Relaxed structures from a DFT study of interstitial H near the interface of HfO2/SiO2 on Si(110)

They can include metastable forms and reference structures, such as a clean host or a free molecule. Learned potentials proposed many of the starting structures, and made any amorphous part.

A periodic cell (H5Hf34O130Si122, charge -1), relaxed in r2SCAN:
291
Lattice="10.8885 0 0 0 11.549 0 -0.6497 0.8591 35.8661" pbc="T T T"
Si 2.394 5.851 0.167
Si 2.537 9.861 0.247
Si 6.749 3.954 0.333
Si 8.013 5.991 0.262
Si 1.173 7.906 0.32
Si 6.7 7.964 0.251
Si 7.896 10.026 0.323
Si 1.219 0.222 0.549
Si 6.487 0.366 0.505
Si 8.091 2.04 0.504
Si 2.578 2.129 0.45
Si 1.099 3.936 0.52
Si 3.915 5.955 2.079
Si 5.295 7.9 2.178
Si 3.875 9.793 2.222
Si 5.345 4.06 2.261
Si 9.327 5.97 2.259
Si 10.717 7.906 2.285
Si 9.319 9.842 2.255
Si 5.172 0.198 2.385
Si 10.755 0.162 2.441
Si 9.423 2.09 2.406
Si 3.92 2.171 2.36
Si 10.687 4.045 2.431
Si 2.58 5.977 4.116
Si 6.629 0.174 4.231
Si 6.649 4.063 4.219
Si 8 5.986 4.199
Si 1.176 7.882 4.22
Si 6.605 7.882 4.158
Si 2.557 9.784 4.202
Si 7.985 9.796 4.2
Si 1.234 0.176 4.3
Si 2.534 2.148 4.258
Si 7.975 2.109 4.253
Si 1.194 4.078 4.298
Si 5.269 0.185 6.14
Si 5.277 4.053 6.133
Si 3.902 5.969 6.101
Si 9.348 5.979 6.133
Si 5.271 7.88 6.101
Si 3.921 9.799 6.136
Si 9.347 9.796 6.136
Si 10.709 0.18 6.16
Si 3.924 2.125 6.15
Si 9.354 2.119 6.178
Si 10.712 4.058 6.216
Si 10.735 7.882 6.173
Si 7.984 5.975 8.041
Si 6.597 7.876 8.04
Si 1.213 11.726 8.033
Si 2.558 2.117 8.067
Si 7.987 2.119 8.109
Si 1.2 4.041 8.139
Si 6.625 4.045 8.065
Si 2.568 5.957 8.08
Si 1.208 7.889 8.108
Si 2.571 9.804 8.083
Si 7.969 9.794 8.059
Si 6.621 11.736 8.058
Si 9.416 5.995 9.899
Si 10.691 11.712 9.879
Si 3.881 2.123 10.014
Si 9.402 2.111 10.015
Si 5.281 4.019 10.003
Si 5.232 7.87 9.969
Si 9.354 9.788 9.964
Si 5.245 11.731 9.964
Si -0.169 4.064 10.074
Si 3.881 5.926 10.064
Si -0.119 7.903 10.057
Si 3.883 9.803 10.063
Si 2.364 2.164 11.848
Si 6.84 3.997 11.787
Si 8.077 5.959 11.774
Si 6.7 7.856 11.792
Si 1.137 11.721 11.755
Si 6.678 11.744 11.81
Si 8.044 9.801 11.919
Si 8.105 2.035 11.982
Si 2.489 5.984 12.02
Si 2.477 9.79 12.005
Si 1.024 4.064 12.134
Si 1.103 7.864 12.098
Si 5.367 4.105 13.518
Si 5.168 0.429 13.556
Si 3.843 2.333 13.588
Si 5.369 8.005 13.694
Si 4.093 9.932 13.749
Si -0.12 11.67 13.692
Si 9.225 5.935 13.79
Si 4.047 6.004 13.81
Si 9.473 9.685 13.837
Si 9.226 1.847 14.12
Si 10.416 3.958 14.14
Si -0.203 7.734 14.238
O 1.234 11.801 14.692
H 5.945 0.688 14.77
H 8.137 5.989 14.816
O 6.34 8.358 14.982
O 3.302 2.75 15.132
O 5.643 3.94 15.19
O 1.259 7.816 15.162
O 8.575 9.73 15.22
O 3.505 5.451 15.306
O 8.228 1.43 15.404
O 3.933 9.802 15.402
O 0.254 4.209 15.647
H 9.928 7.73 15.585
Si 4.119 4.008 15.834
Si 7.19 9.34 15.934
O 6.645 10.846 16.266
Si 1.266 11.482 16.262
O 0.514 10.063 16.452
Si 7.566 0.594 16.647
Si 1.126 8.556 16.594
Si 3.543 9.998 16.934
O 0.472 1.079 17.028
O 2.721 11.398 16.963
Si -0.124 4.472 17.182
O 9.414 5.361 17.348
O 7.216 8.549 17.341
O 2.595 8.723 17.278
O 4.074 3.906 17.431
O 6.562 1.515 17.554
O 8.742 11.623 17.654
O 0.21 7.919 17.752
O 10.417 3.136 18.023
O 1.063 5.2 18.025
O 4.615 10.05 18.16
Si 0.484 1.903 18.389
Si 8.677 5.785 18.694
O 7.082 5.907 18.65
O 1.947 2.302 18.994
Si 6.554 1.836 19.141
O 9.034 7.371 19.086
Hf 6.883 7.965 19.149
Si -0.328 7.981 19.242
Hf 3.67 3.732 19.334
O 7.374 3.18 19.408
Hf 9.143 11.122 19.488
Si 1.243 5.494 19.629
O 4.803 7.946 19.649
O -0.101 1.012 19.653
Si 4.264 9.529 19.672
O 5.04 2.096 19.775
O 2.831 5.572 19.851
O 7.732 9.623 19.927
O 7.274 0.62 19.99
O 10.42 9.43 19.965
O 9.029 5.05 20.1
O 0.549 6.905 20.082
O 2.758 9.833 20.127
O 0.592 4.292 20.501
O 5.045 4.822 20.476
Hf 7.021 4.599 20.732
O 5.237 10.127 20.822
O 6.723 6.763 21.018
Hf 1.619 1.506 21.059
O 3.01 2.986 21.132
Hf 4.511 6.673 21.399
O 9.065 11.3 21.534
Hf 6.935 10.79 21.631
O 3.186 12.065 21.785
Hf 10.11 4.677 21.924
Hf 4.602 2.134 21.973
O 3.103 7.989 22.01
O 0.743 11.23 21.992
O 6.389 3.109 22.076
O 9.555 7.474 22.104
Hf 2.504 10.032 22.126
Hf 10.013 9.453 22.233
O 8.088 5.053 22.538
O 5.668 12.046 22.633
O 9.45 2.896 22.695
O 7.824 9.249 22.657
O 1.022 2.193 22.826
O 3.424 5.6 22.785
Hf 7.745 7.156 22.816
O 0.965 8.806 22.939
O 0.54 5.567 22.987
O 5.614 7.428 23.105
Hf 10.153 0.898 23.216
Hf 1.798 7.005 23.435
O 3.762 2.914 23.727
Hf 7.587 2.926 23.745
O 3.783 10.047 23.76
O 8.229 0.976 23.86
O 9.836 10.522 23.902
O 5.982 4.705 24.453
Hf 4.018 4.853 24.522
Hf 4.877 8.519 24.613
O 6.277 10.155 24.623
Hf 4.963 11.706 24.568
Hf 1.907 2.323 24.733
O 6.06 1.895 24.802
O 8.34 6.735 24.757
O 3.332 7.146 24.831
O 0.184 1.187 25.007
O 3.122 0.793 25.253
O 2.081 4.303 25.264
O 0.688 6.831 25.356
Hf 8.278 10.561 25.371
O 7.963 3.538 25.648
Hf 7.151 5.467 26.012
O 5.87 7.109 25.998
O 9.694 9.225 25.988
Hf 9.798 7.35 26.117
O 8.873 12.048 26.461
O 3.895 5.437 26.645
O 4.508 9.259 26.598
O 5.251 11.828 26.633
Hf 6.45 2.363 26.74
Hf 1.751 5.701 26.793
O 1.599 2.074 26.882
Hf -0.112 12.093 27.034
O 7.368 9.87 27.052
O 4.402 2.586 27.183
O 8.576 6.16 27.337
Hf 3.25 0.816 27.405
O 6.237 4.292 27.41
O 1.734 10.859 27.368
Hf 4.463 7.363 27.455
O 0.14 4.693 27.558
O 2.448 7.571 27.601
Hf 5.731 10.232 27.912
O -0.126 7.437 27.986
Hf 1.118 9.061 28.256
Hf 4.394 4.202 28.411
O 6.81 1.637 28.514
O -0.44 1.779 28.472
O 2.455 4.579 28.47
O -0.512 10.471 28.453
Hf 1.035 3.063 28.69
O 5.363 8.524 28.935
Hf 9.771 5.69 28.975
O 4.902 6.08 29.024
O 4.289 11.458 29.015
O 2.625 1.853 29.264
O 8.252 4.638 29.726
O 8.026 11.296 29.66
Si 9.498 10.645 29.814
Si 7.302 1.167 29.966
O 0.189 4.351 30.126
O 1.73 8.988 30.069
O 4.687 3.311 30.298
O 9.207 9.169 30.303
Hf 4.097 1.158 30.591
O 8.338 2.203 30.619
Hf 5.357 7.233 30.63
O 9.749 6.748 30.652
O -0.479 11.483 30.849
O 6.024 0.928 30.918
O 7.226 7.543 31.036
Si 8.169 3.753 31.068
Si 8.787 7.91 31.199
O 3.986 8.412 31.363
Si 2.39 8.492 31.482
O 0.42 2.313 31.622
Si 0.05 3.899 31.696
Si 5.187 4.054 31.704
O 4.826 5.603 31.703
O 6.785 3.907 31.879
O 1.798 7.037 31.878
Si -0.233 0.895 32.109
O 9.388 4.087 32.107
O 3.279 11.773 32.11
O 1.106 4.658 32.651
O 8.999 8.362 32.739
O 1.984 9.503 32.664
O 4.412 3.096 32.789
O 9.269 1.109 32.909
Si 2.269 11.024 33.131
O 0.845 11.778 33.093
Si 1.287 6.202 33.157
O -0.185 6.634 33.633
Si 9.578 7.689 34.07
Si 4.344 3.049 34.425
O 2.27 6.418 34.449
Si 8.953 1.148 34.487
O 2.741 10.946 34.691
O 8.129 2.488 34.9
O 2.799 3.056 34.9
O 5.106 4.401 34.923
O 8.412 6.888 34.853
H 5.146 8.794 34.927
O 8.173 11.323 34.879
O 5.03 1.681 34.974
O 10.252 8.835 34.992
O -0.515 1.256 35.209
H -0.495 4.625 35.245

A periodic cell (H5Hf34O130Si122, net moment 1 μB), relaxed in r2SCAN:
291
Lattice="10.8885 0 0 0 11.549 0 -0.6497 0.8591 35.8661" pbc="T T T"
Si 2.406 5.872 0.153
Si 2.547 9.884 0.236
Si 6.762 3.981 0.326
Si 8.022 6.019 0.261
Si 1.183 7.929 0.302
Si 6.718 7.998 0.251
Si 7.913 10.057 0.335
Si 1.235 0.251 0.54
Si 6.506 0.397 0.515
Si 8.109 2.071 0.497
Si 2.591 2.158 0.458
Si 1.11 3.963 0.525
Si 3.933 5.991 2.066
Si 5.312 7.936 2.175
Si 3.893 9.83 2.21
Si 5.363 4.097 2.256
Si 9.338 6.006 2.26
Si 10.729 7.941 2.271
Si 9.334 9.878 2.268
Si 5.19 0.233 2.394
Si 10.77 0.197 2.432
Si 9.44 2.127 2.401
Si 3.942 2.208 2.361
Si 10.699 4.084 2.433
Si 2.6 6.021 4.101
Si 6.647 0.218 4.24
Si 7.992 2.152 4.246
Si 6.667 4.106 4.213
Si 8.016 6.03 4.201
Si 1.197 7.926 4.197
Si 6.623 7.926 4.159
Si 2.576 9.828 4.186
Si 8.001 9.84 4.215
Si 1.254 0.22 4.285
Si 2.552 2.192 4.252
Si 1.216 4.122 4.292
Si 5.287 0.237 6.149
Si 10.732 0.232 6.144
Si 3.941 2.175 6.144
Si 5.293 4.104 6.124
Si 3.921 6.02 6.085
Si 9.375 6.031 6.128
Si 5.29 7.931 6.101
Si 10.754 7.936 6.143
Si 3.941 9.851 6.118
Si 9.377 2.17 6.166
Si 10.735 4.108 6.208
Si 9.368 9.85 6.152
Si 1.231 0.236 8.018
Si 6.657 4.108 8.045
Si 8.009 6.036 8.034
Si 6.624 7.935 8.038
Si 6.645 0.247 8.068
Si 2.584 2.175 8.064
Si 8.007 2.177 8.093
Si 1.218 4.095 8.134
Si 2.587 6.012 8.06
Si 1.234 7.95 8.063
Si 2.595 9.867 8.06
Si 7.991 9.855 8.085
Si 9.415 6.048 9.913
Si 10.7 11.778 9.858
Si 5.292 0.254 9.99
Si 3.94 2.203 9.99
Si 9.405 2.169 10.006
Si 5.335 4.097 9.99
Si 3.923 5.988 10.026
Si 5.272 7.934 9.974
Si -0.138 7.971 9.974
Si 3.936 9.873 10.019
Si 9.351 9.864 10.02
Si -0.165 4.116 10.06
Si 1.218 11.817 11.668
Si 2.425 2.251 11.802
Si 6.859 4.085 11.812
Si 8.096 6.057 11.814
Si 6.699 7.937 11.838
Si 1.24 7.941 11.881
Si 2.545 9.9 11.946
Si 6.678 11.825 11.886
Si 8.111 2.118 11.977
Si 2.513 5.987 11.961
Si 8.044 9.886 12.01
Si 1.031 4.105 12.108
Si 5.363 4.139 13.527
Si 5.164 0.47 13.642
Si 3.844 2.368 13.588
Si -0.051 11.82 13.577
Si 5.293 8.006 13.696
Si 4.079 9.972 13.749
Si 4.007 6.013 13.775
Si 9.313 6.036 13.804
Si -0.043 7.85 13.815
Si 9.34 9.624 14.017
Si 9.24 1.938 14.094
Si 10.469 4.024 14.144
O 1.211 11.799 14.666
H 9.458 10.935 14.785
H 5.826 0.741 14.926
H 8.31 6.182 14.892
O 3.267 2.8 15.108
O 6.104 8.247 15.101
O 5.606 4.004 15.202
O 0.888 7.791 15.2
O 3.448 5.491 15.272
O 8.607 8.823 15.293
O 8.282 1.469 15.389
O 3.772 9.797 15.367
O 0.269 4.238 15.66
Si 4.071 4.059 15.829
Si 7.165 9.085 15.972
O 6.959 10.705 15.993
Si 1.194 11.506 16.247
O 0.395 10.107 16.412
Si 7.654 0.517 16.58
Si 0.939 8.59 16.597
Si 3.415 9.941 16.916
O 0.434 1.142 16.976
O 2.621 11.358 16.985
Si -0.129 4.496 17.196
O 2.431 8.675 17.216
O 9.402 5.38 17.346
O 4.016 3.936 17.418
O 7.039 8.484 17.442
O 6.548 1.321 17.49
O 8.802 11.577 17.621
O -0.022 7.959 17.702
O 10.403 3.161 18.032
O 1.063 5.233 18.014
O 4.513 9.957 18.104
Si 0.454 1.909 18.379
Si 8.636 5.739 18.702
O 7.044 5.858 18.657
O 1.921 2.284 18.977
Si 6.51 1.751 19.069
O 8.979 7.312 19.161
O 7.29 3.127 19.3
Hf 3.645 3.681 19.328
Hf 6.84 7.905 19.263
Si 10.485 7.967 19.252
Hf 9.121 11.099 19.492
O -0.121 0.988 19.623
Si 1.247 5.511 19.623
Si 4.227 9.474 19.649
O 4.995 2.014 19.706
O 4.749 7.887 19.665
O 2.835 5.552 19.861
O 7.744 9.587 19.923
O 7.262 0.578 19.954
O 0.574 6.943 20.026
O 10.394 9.415 19.971
O 8.994 4.956 20.079
O 2.733 9.787 20.128
O 0.577 4.323 20.486
O 5.014 4.731 20.486
Hf 6.991 4.507 20.702
O 5.255 10.093 20.731
O 6.671 6.666 21.031
Hf 1.6 1.44 21.052
O 2.987 2.926 21.115
Hf 4.453 6.596 21.401
O 9.035 11.27 21.534
Hf 6.92 10.747 21.62
O 3.166 12.005 21.773
Hf 10.084 4.634 21.92
Hf 4.58 2.078 21.96
O 6.389 3.018 22.037
O 3.065 7.933 22.013
O 0.714 11.178 21.982
O 9.514 7.412 22.079
Hf 2.467 9.971 22.133
Hf 9.973 9.4 22.23
O 8.061 4.987 22.522
O 7.783 9.183 22.622
O 5.64 11.984 22.616
O 9.438 2.847 22.679
O 1.008 2.141 22.808
O 3.382 5.542 22.791
Hf 7.712 7.085 22.826
O 0.924 8.751 22.94
O 0.501 5.524 22.995
O 5.583 7.379 23.096
Hf 10.131 0.853 23.215
Hf 1.766 6.954 23.452
O 3.753 2.862 23.706
Hf 7.569 2.888 23.736
O 3.764 9.998 23.746
O 8.214 0.943 23.863
O 9.792 10.47 23.889
O 5.976 4.66 24.435
Hf 4.009 4.806 24.525
Hf 4.861 8.472 24.609
O 6.265 10.11 24.617
Hf 4.95 11.662 24.563
Hf 1.893 2.276 24.724
O 6.043 1.852 24.786
O 8.333 6.689 24.751
O 3.318 7.095 24.831
O 0.175 1.135 24.997
O 3.109 0.751 25.243
O 2.073 4.257 25.256
O 0.674 6.793 25.36
Hf 8.26 10.525 25.387
O 7.951 3.494 25.637
Hf 7.143 5.42 26.014
O 5.86 7.064 25.988
O 9.681 9.192 25.989
Hf 9.786 7.316 26.123
O 8.86 12.018 26.464
O 3.89 5.391 26.638
O 4.495 9.217 26.589
O 5.243 11.79 26.623
Hf 6.44 2.316 26.731
Hf 1.746 5.658 26.79
O 1.584 2.037 26.872
Hf -0.122 12.059 27.036
O 7.355 9.831 27.061
O 4.392 2.55 27.168
O 8.565 6.122 27.334
Hf 3.239 0.783 27.399
O 6.23 4.246 27.403
Hf 4.453 7.319 27.449
O 1.728 10.824 27.361
O 0.133 4.661 27.557
O 2.436 7.526 27.6
Hf 5.71 10.192 27.909
O -0.142 7.411 27.989
Hf 1.113 9.029 28.256
Hf 4.389 4.16 28.409
O 6.796 1.605 28.511
O -0.447 1.747 28.474
O 2.45 4.542 28.464
O -0.513 10.445 28.452
Hf 1.025 3.032 28.69
O 5.347 8.484 28.926
Hf 9.766 5.664 28.978
O 4.9 6.039 29.016
O 4.28 11.422 29.006
O 2.624 1.825 29.249
O 8.247 4.611 29.723
O 8.024 11.268 29.657
Si 9.496 10.62 29.813
Si 7.297 1.137 29.962
O 0.189 4.329 30.123
O 1.734 8.971 30.066
O 4.681 3.278 30.301
O 9.211 9.14 30.293
Hf 4.096 1.128 30.578
O 8.332 2.176 30.613
Hf 5.355 7.203 30.622
O 9.743 6.719 30.657
O -0.486 11.46 30.85
O 6.019 0.895 30.915
O 7.222 7.523 31.032
Si 8.166 3.725 31.064
Si 8.783 7.887 31.194
O 3.991 8.388 31.359
Si 2.396 8.474 31.477
O 0.428 2.293 31.616
Si 0.05 3.879 31.694
Si 5.186 4.031 31.701
O 4.822 5.579 31.696
O 6.783 3.882 31.877
O 1.799 7.019 31.87
Si -0.233 0.877 32.104
O 9.387 4.058 32.104
O 3.272 11.759 32.1
O 1.098 4.645 32.655
O 8.997 8.352 32.731
O 1.995 9.483 32.666
O 4.415 3.091 32.8
O 9.274 1.108 32.908
Si 2.268 11.008 33.122
O 0.839 11.753 33.092
Si 1.288 6.191 33.151
O -0.177 6.636 33.638
Si 9.589 7.697 34.062
Si 4.352 3.067 34.43
O 2.276 6.417 34.442
Si 8.972 1.174 34.486
O 2.75 10.95 34.681
O 8.142 2.511 34.896
O 2.808 3.085 34.91
O 5.116 4.421 34.925
O 8.431 6.905 34.866
H 5.158 8.836 34.931
O 8.207 11.349 34.906
O 5.033 1.702 34.995
O -0.622 8.853 34.975
O -0.49 1.308 35.198
H -0.487 4.644 35.255

A periodic cell (H5Hf34O130Si122, charge +1), relaxed in HSE06:
291
Lattice="10.8885 0 0 0 11.549 0 -0.6497 0.8591 35.8661" pbc="T T T"
Si 2.396 5.857 0.189
Si 8.015 6.003 0.286
Si 1.174 7.911 0.332
Si 6.708 7.977 0.267
Si 2.544 9.862 0.259
Si 7.9 10.039 0.341
Si 6.761 3.963 0.354
Si 6.5 0.381 0.53
Si 2.585 2.138 0.474
Si 8.105 2.05 0.521
Si 1.107 3.943 0.548
Si 1.233 0.226 0.567
Si 3.925 5.967 2.088
Si 5.302 7.911 2.186
Si 3.887 9.803 2.228
Si 5.349 4.071 2.273
Si 9.334 5.984 2.276
Si 10.715 7.922 2.288
Si 9.325 9.859 2.269
Si 5.177 0.21 2.404
Si 9.436 2.102 2.422
Si 3.929 2.183 2.38
Si 10.69 4.061 2.449
Si 10.763 0.174 2.454
Si 2.586 5.993 4.112
Si 6.636 0.191 4.241
Si 6.656 4.077 4.223
Si 8.002 6.001 4.206
Si 1.185 7.898 4.208
Si 6.614 7.898 4.16
Si 2.563 9.8 4.197
Si 7.988 9.814 4.207
Si 1.244 0.191 4.305
Si 7.978 2.125 4.253
Si 2.536 2.164 4.266
Si 1.204 4.095 4.305
Si 5.272 0.206 6.142
Si 5.278 4.071 6.126
Si 3.909 5.987 6.088
Si 9.354 5.996 6.131
Si 5.274 7.899 6.091
Si 10.733 7.902 6.144
Si 3.931 9.82 6.122
Si 9.354 9.818 6.136
Si 10.713 0.201 6.154
Si 3.93 2.144 6.15
Si 9.362 2.137 6.167
Si 10.715 4.076 6.212
Si 1.221 0.203 8.02
Si 6.63 4.063 8.049
Si 7.98 5.995 8.031
Si 6.604 7.9 8.021
Si 6.626 0.212 8.057
Si 2.566 2.14 8.064
Si 7.99 2.14 8.088
Si 1.206 4.061 8.127
Si 2.571 5.976 8.055
Si 1.222 7.912 8.052
Si 2.575 9.831 8.055
Si 7.968 9.818 8.053
Si 9.406 6.009 9.892
Si 5.237 7.899 9.94
Si 10.692 11.738 9.858
Si 3.886 2.148 10.011
Si 9.403 2.135 9.984
Si 5.291 4.043 9.985
Si 3.904 5.947 10.019
Si -0.144 7.928 9.956
Si 3.899 9.837 10.02
Si 9.347 9.826 9.961
Si 5.256 11.761 9.966
Si -0.169 4.086 10.05
Si 1.121 11.748 11.74
Si 2.366 2.184 11.841
Si 6.832 4.042 11.78
Si 8.07 6.011 11.775
Si 6.69 7.894 11.767
Si 6.664 11.775 11.836
Si 8.079 2.077 11.924
Si 1.232 7.878 11.867
Si 8.032 9.832 11.924
Si 2.538 5.952 11.978
Si 2.509 9.854 11.959
Si 1.023 4.083 12.101
Si 5.369 4.11 13.521
Si 5.147 0.447 13.584
Si 3.829 2.358 13.59
Si 5.366 8.011 13.662
Si 4.088 9.933 13.728
Si -0.153 11.746 13.673
Si 4.06 6.008 13.792
Si 9.256 6.009 13.777
Si -0.091 7.78 13.77
Si 9.49 9.704 13.826
Si 9.196 1.935 14.026
Si 10.433 4.015 14.102
O 1.178 0.418 14.692
H 5.853 0.7 14.85
H 8.28 6.212 14.884
O 6.335 8.345 14.952
O 3.292 2.786 15.126
O 5.634 3.961 15.192
O 0.817 7.735 15.181
O 8.212 1.498 15.34
O 3.509 5.482 15.29
O 8.727 9.394 15.27
O 3.833 9.753 15.362
O 0.235 4.226 15.618
Si 4.11 4.039 15.835
Si 7.259 9.222 15.922
O 6.818 10.782 16.159
Si 1.231 11.507 16.215
O 0.435 10.107 16.271
Si 7.505 0.642 16.517
Si 0.922 8.584 16.535
Si 3.421 9.918 16.888
O 2.652 11.355 16.94
H 9.695 0.504 17.148
O 0.354 0.973 17.105
Si -0.131 4.495 17.153
O 2.407 8.674 17.167
O 9.396 5.36 17.343
O 7.19 8.486 17.34
O 4.05 3.917 17.426
O 6.518 1.433 17.515
O 8.824 11.764 17.523
O -0.062 8.058 17.676
O 10.441 3.132 17.963
O 1.046 5.245 17.971
O 4.496 9.931 18.096
Si 0.472 1.912 18.426
O 7.052 5.88 18.623
Si 8.641 5.744 18.695
O 1.939 2.255 18.981
Si 6.506 1.809 19.109
O 8.98 7.321 19.147
Hf 6.843 7.913 19.165
Si 10.474 7.996 19.227
O 7.317 3.158 19.334
Hf 3.661 3.719 19.34
Si 1.236 5.528 19.577
Hf 9.094 11.107 19.571
O -0.162 1.033 19.66
O 5.01 2.054 19.746
O 4.773 7.909 19.655
Si 4.217 9.481 19.65
O 2.818 5.556 19.814
O 7.714 9.631 19.839
O 7.259 0.592 19.922
O 0.578 6.971 19.966
O 10.364 9.436 19.97
O 8.99 4.979 20.075
O 2.735 9.807 20.143
O 0.56 4.348 20.443
O 5.018 4.786 20.488
Hf 6.993 4.549 20.72
O 5.239 10.118 20.727
O 6.703 6.717 21
Hf 1.612 1.447 21.088
O 2.995 2.936 21.112
Hf 4.493 6.646 21.432
O 9.022 11.279 21.519
Hf 6.882 10.751 21.626
O 3.172 12.028 21.816
Hf 10.101 4.654 21.914
Hf 4.58 2.115 22.002
O 3.094 7.968 22.021
O 0.712 11.192 21.988
O 6.387 3.063 22.053
O 9.558 7.445 22.118
Hf 2.495 9.991 22.161
Hf 10.011 9.419 22.255
O 8.079 5.026 22.505
O 7.787 9.197 22.554
O 5.653 12.01 22.626
O 9.459 2.886 22.702
O 1.025 2.153 22.832
O 3.412 5.576 22.792
Hf 7.737 7.112 22.813
O 0.538 5.537 22.961
O 0.959 8.779 22.959
O 5.615 7.398 23.097
Hf 10.149 0.891 23.273
Hf 1.789 6.964 23.457
O 3.757 2.901 23.723
Hf 7.575 2.911 23.754
O 3.796 10.012 23.767
O 8.234 0.989 23.865
O 9.776 10.494 23.886
O 5.984 4.681 24.45
Hf 4.022 4.857 24.551
Hf 4.896 8.484 24.638
O 6.3 10.119 24.615
Hf 4.974 11.673 24.596
O 8.336 6.71 24.746
O 6.054 1.866 24.799
Hf 1.922 2.303 24.759
O 3.351 7.102 24.822
O 0.205 1.156 25.021
O 3.14 0.779 25.263
O 2.099 4.283 25.276
O 0.702 6.788 25.348
Hf 8.279 10.516 25.443
O 7.952 3.515 25.647
Hf 7.154 5.438 26.024
O 5.867 7.079 26
O 9.693 9.179 25.984
Hf 9.812 7.306 26.115
O 8.912 12.013 26.471
O 4.522 9.229 26.598
O 5.266 11.802 26.643
O 3.898 5.417 26.663
Hf 6.441 2.342 26.751
Hf 1.756 5.678 26.827
O 1.608 2.051 26.895
O 7.363 9.843 27.094
Hf -0.085 12.072 27.071
O 4.412 2.565 27.205
O 8.594 6.126 27.323
Hf 3.257 0.803 27.43
O 6.234 4.272 27.411
O 1.744 10.838 27.386
Hf 4.466 7.336 27.476
O 0.153 4.667 27.581
O 2.457 7.547 27.607
Hf 5.717 10.206 27.941
O -0.102 7.4 27.966
Hf 1.125 9.039 28.28
Hf 4.407 4.184 28.441
O 6.835 1.634 28.516
O -0.415 1.762 28.494
O 2.468 4.554 28.482
O -0.491 10.454 28.486
Hf 1.044 3.051 28.724
O 5.343 8.503 28.948
Hf 9.772 5.67 28.994
O 4.91 6.062 29.039
O 4.295 11.438 29.02
O 2.644 1.833 29.269
O 8.258 4.622 29.737
O 8.055 11.3 29.664
Si 9.519 10.647 29.848
Si 7.32 1.159 29.97
O 0.197 4.35 30.143
O 1.746 8.952 30.08
O 4.687 3.294 30.329
O 9.219 9.181 30.348
Hf 4.112 1.141 30.609
O 8.338 2.198 30.637
O 9.73 6.756 30.638
Hf 5.358 7.22 30.657
O 6.035 0.903 30.904
O -0.462 11.489 30.875
O 7.221 7.562 31.043
Si 8.174 3.745 31.083
Si 8.782 7.912 31.217
O 3.989 8.395 31.387
Si 2.397 8.484 31.506
O 0.426 2.319 31.631
Si 0.054 3.902 31.716
Si 5.195 4.044 31.731
O 4.834 5.59 31.715
O 6.791 3.904 31.888
O 1.795 7.041 31.918
Si -0.217 0.902 32.133
O 9.393 4.088 32.115
O 3.303 11.771 32.133
O 1.106 4.662 32.67
O 1.991 9.518 32.662
O 4.428 3.1 32.825
O 8.996 8.332 32.76
O 9.29 1.114 32.936
Si 2.284 11.027 33.146
O 0.873 11.798 33.108
Si 1.288 6.199 33.19
O -0.182 6.622 33.672
Si 9.581 7.68 34.094
Si 8.965 1.151 34.511
Si 4.356 3.062 34.457
O 2.27 6.417 34.48
O 2.744 10.933 34.706
O 8.152 2.493 34.931
O 2.815 3.074 34.936
O 8.417 6.894 34.888
H 5.157 8.809 34.942
O 8.175 11.335 34.901
O 5.036 1.696 35.01
O 5.12 4.411 34.951
O -0.627 8.831 35.005
O -0.506 1.245 35.237
H -0.488 4.631 35.277
